Computed values

compound	symmetry	system	method	remark	result
Sr2AlBiO6(100) slab	I4/m	thickness t = 11.1 Å	MACE-MPA-0 (machine-learned potential)	-	surface energy 0.74 J/m²
CaMg3Al8	P3m1	Ge-for-Al substitution (Ge_{Al}) (site 4 of 4), 1 out of 24	PBEsol	-	electronic DOS in a window of about ±0.4 eV centered on the Fermi energy 0.429 states/eV per atom
MnSb2(111) slab	Pa-3	thickness t = 11.2 Å	vdW-DF-cx	doubtful: it includes the strain energy of another functional's geometry	surface energy 0.95 J/m²
RbLi2SbBr6	R-3	-	HISS+SOC	-	theoretical direct gap Eg,dir 3.838 eV; direction-averaged hole mass mh (harmonic mean) 2.923 mₑ